According to r²SCAN, Nb2CrB2 in P4/mbm (remark: the magnetic order is undecided) has a net moment of 0.03 μB per atom. According to r²SCAN, Zr₃₆CoAl₁₇C₁₈ in Amm2, No. 38 (remark: the magnetic order is undecided) has a net moment of 0.01 μB per atom.